DFT results

With PBEsol, we obtain for CaAl2Te4 [Cccm] a bulk modulus of 30 GPa. Calculations on SrGa2Se2Te2 [Cccm] with PBEsol yield a bulk modulus of 30 GPa. With r²SCAN, we obtain for SnVO4 [I41md] a volume of 11.0 Å³ per atom. With HISS, we obtain for HfV3P2 [I4mm] (-1.5% biaxial strain in the (110) plane) a volume of 13.3 Å³ per atom. Calculations on MoTa3Si2 [Cmmm] with PBEsol yield a lowest optical phonon at the zone centre (negative if imaginary) of 77.88 cm⁻¹. Calculations on Au3B2 [R-3c] (at the lattice parameters of Pt3B2) with HISS+SOC yield a density of states within about 0.2 eV of the Fermi level of 0.251 states/eV per atom. With HSE06, we obtain for GaIn3P2Sb2 [Cm] (at 3 GPa) a calculated smallest direct gap of 0.529 eV. Calculations on L21 InCu2Gd with HSE06 yield a calculated band gap of 0.00 eV.